DFT results

We ran DFT (LDA) on anatase TiO2 with 1 Bi for Ti and 1 interstitial H in 16 formula units (lowest arrangement found, stress-free, space group Pm, the ideal anatase cell's axes a ≤ b) (remark: the same calculation in r2SCAN+rVV10 missed its lab check) and found that its polar soft-mode frequency ω<sub>SM</sub> along a is 255 1/cm, its frequency of the soft mode polarized along b is 242 1/cm, its soft TO mode frequency for E ∥ c is 359 1/cm, its soft-mode share of the a-axis lattice permittivity is 0.31, its fraction of the b-axis ionic permittivity due to the soft mode is 0.19 and its relative contribution of the soft mode to the lattice dielectric constant along c is 0.18. We ran optB88-vdW//rev-vdW-DF2 on H<sub>2</sub>* → 2 H* on I-precovered Ir(111) (5.8 I/nm²) (cell cross-section 1.03 nm^2) (remark: the same calculation in rev-vdW-DF2 missed its lab check on clean surfaces' barriers; an adsorbed state may be short-lived; only a state on top of the layer, and a chemisorbed one may have been missed; no saddle, as the path falls straight to the products) and found that its barrier along the proposed path, relative to the adsorbed reactant is 0.06 eV. When a Ga atom (bonded to 3 N at 1.95 to 2.00 Å; 1.9 Å from the defect's centre; 4.1 Å into the GaN from the interface at the N face (000-1) of GaN) at an N vacancy (charge 0; spin moment 1 μB; 3.6 Å into the GaN from the interface at the N face (000-1) of GaN) in a stack of Al<sub>0.25</sub>Ga<sub>0.75</sub>N grown pseudomorphically on GaN(0001) is calculated with PBEsol ΔSCF on HSE06 geometries (remark: atoms' shifts narrowly missed their lab check; one small model of the interface; the alloy is an ordered stand-in; the mean of any spin-split line; includes a move of the unpaired electrons, which photoemission may not show), the Ga 2p core-level shift relative to the same atom in the defect-free structure is -0.21 eV. We ran r2SCAN-D4//ωB97X-D3(BJ) on gaseous Ir(CH3CH(CH3)O)Cl2 (remark: strong spin-orbit coupling is left out) and found that its singlet–triplet gap (E<sub>T</sub> − E<sub>S</sub>) is 7.8 kJ/mol. We ran B3LYP-D4/C-PCM on the third transition state in the aqueous cleavage of the Hf-O bond of Hf(OSiH3)2(OH)-OSiH3 (a cluster model of a silicate of Hf) by F⁻ (3 further explicit waters, etchant at 1 mol/L, a path on which the metal first binds the new group; at this point: Hf-O breaks) and found that its hafnium–oxygen separation along the bond to the leaving group is 3.273 angstrom and its magnitude of the imaginary frequency ν‡ is 59 1/cm. We ran r2SCAN+rVV10 on Sn at the Se position in rhombohedral dibismuth triselenide (Wyckoff position 6c, coordinated by 3 Bi at an average distance of 2.85 Å) (remark: this charge state isn't settled) and found that its Bader charge of the Sn atom in charge state +4 is 0.87 e, its Bader charge of the Sn atom in charge state +3 is 0.79 e, its Bader charge of the Sn atom in charge state 0 is 0.33 e and its Bader charge of the Sn atom in charge state -1 is 0.22 e. When interstitial Cu next to Zr at the Si position in low quartz (silicon(IV) oxide) (charge +2, spin 1/2, about C1 symmetry, nucleus: O with 2 Si at 1.62 to 1.65 Å, 2.62 Å from the atom with the most spin) is calculated with r2SCAN on HSE06 geometries (remark: in a test radical the isotropic part was over 25% off the all-electron value), the isotropic hyperfine parameter a for ¹⁷O is -11.8 MHz and the uniaxial hyperfine constant b of the oxygen-17 nucleus (A∥ = a + 2b) is -3.28 MHz. When an O atom (bonded to 3 In and 1 Zn; 2.53 Å from the defect) at an O vacancy holding two H (charge +2; as one H on metal and a hydroxyl; the missing O was bonded to 2 In and 2 Zn; nearest metals In at 1.9 Å, Zn at 2.1 Å, Zn at 2.2 Å, In at 2.6 Å and Zn at 3.7 Å) in amorphous indium gallium zinc oxide with an atomic ratio of In:Ga:Zn = 5:1:3 is calculated with DFT (r2SCAN) (remark: not checked against measurements; a learned potential made the glass; without the cell's charged background, about 0.2 eV higher per unit of positive charge; with the core hole its sign may differ), the initial-state chemical shift of the O 1s binding energy from its mean in the defect-free film is 0.33 eV and the O 1s binding energy shift in the initial-state approximation, relative to the same atom without the defect is 0.04 eV. When the gas-phase addition RuOF4 + H2S → Ru(OH)(SH)F4 is calculated with ωB97M-V//ωB97X-D3(BJ) (remark: spin-contaminated), the Eckart transmission coefficient κ at 100 °C (highest TS, triplet pathway) is 11, the Eckart transmission coefficient κ at 200 °C (highest TS, triplet pathway) is 3.6, the Eckart transmission coefficient κ at 300 °C (highest TS, triplet pathway) is 2.3 and the Eckart transmission coefficient κ at 400 °C (highest TS, triplet pathway) is 1.8. When perovskite CaTiO3 with 4 Nd for Ca and 4 Al for Ti in 8 formula units (one quasi-random cell, stress-free, space group P1, pseudocubic axes a ≤ b ≤ c) is calculated with DFT (LDA) (remark: the same calculation in PBEsol on the r2SCAN+rVV10 structure missed its lab check), the optical relative permittivity parallel to a is 5.16, the ε<sub>∞</sub> along b is 5.18 and the optical permittivity ε<sub>∞</sub> along c is 5.25. When Mg at the Ga position next to Al at the Ga position in monoclinic gallium sesquioxide (ground-state configuration in each charge state) is calculated with DD-r2SCAN (remark: the supercell may bias an open shell's anisotropy; not checked against measurements), the algebraically smallest eigenvalue of P<sub>ij</sub>, the elastic dipole tensor, in the 0 charge state (positive if the crystal expands) is -0.1 eV, the second-largest principal component of the elastic dipole tensor for charge state 0 (positive if the defect expands the lattice) is 1.3 eV and the largest principal value of the elastic dipole tensor in charge state 0 (positive for lattice expansion) is 1.9 eV. When bond scission in Rh(CH<sub>2</sub>CHCH<sub>2</sub>)(CO)<sub>2</sub>* to give Rh(CH<sub>2</sub>CHCH<sub>2</sub>)(CO)* and CO* on the RhAl(110) slab terminated by Al and Rh and precovered with rhodium at 15.8 atoms/nm² (cell cross-section 1.01 nm^2) is calculated with rev-vdW-DF2 (remark: this method missed its lab check on clean surfaces' barriers; it may split as it lands), the E<sub>TS</sub> − E<sub>IS</sub>, with the adsorbed reactant as initial state is 0.15 eV.